First-principles data

## ZrNb2Si2C5 (#160)
PET-OMat-S (machine-learned potential) results
remark: doubtful: the cell is unstable against strain in DFT
elastic constant C44: 21.43 GPa
Poisson's ratio (Hill average): 0.367
longitudinal speed of sound in a polycrystal: 6.993 km/s
transverse speed of sound in a polycrystal: 3.207 km/s
elastic Debye temperature: 454.2 K